Simulation summary

PET-OMAD-S (machine-learned potential) run on SrLaAg2Ge2 (P-3m1) (remark: doubtful: it relaxed to a cell whose proportions differ from the given one's by over 8%) finished: enthalpy of formation = -0.60 eV atom⁻¹
TM run on LaPbO (No. 129) (remark: doubtful) finished: DOS near E_F (about ±0.4 eV) = 0.272 states/eV per atom
DFT (PBEsol) run on BaAu3Si (R3), neutral Au vacancy, 35-atom cell finished: DOS near E_F (about ±0.4 eV) = 0.329 states/eV per atom
DFT (PBEsol) run on SnSi6 (No. 12), neutral antisite tin on the silicon sublattice (site 5 of 6), 42 atoms/cell finished: avg. 1NN radial relaxation around the defect (+ outward, − inward) = 0.174 Å, largest displacement of a host atom = 0.176 Å
CHGNet 0.3.0 (machine-learned potential) run on ceria (CeO2), (111) facet, film thickness 15.6 Å finished: surface energy per unit area = 0.60 J m-2 [experimental value: CeO2 (Fm-3m): mean surface energy = 1.16 J/m² (surface enthalpy, anhydrous surface, averaged over facets, calorimetry on nanoparticles)]
PET-MAD-S 1.6 (machine-learned potential) run on TaTiNb16 (No. 12) finished: V/N = 18.2 A^3/atom
HSE12 run on ordered W0.5Mo0.5 (No. 38), neutral antisite molybdenum on the tungsten sublattice (site 3 of 3), 36 atoms/cell finished: DOS near E_F (about ±0.4 eV) = 0.365 states/eV per atom
HSE06+D3(BJ) run on TiSn2S2Se4 (No. 8), iodine-for-selenium substitution (site 1 of 4), 1 of 12 replaced finished: theoretical largest E_g near the Fermi energy = 0.493 eV, theoretical E_gap (HOMO-LUMO) = 0.000 eV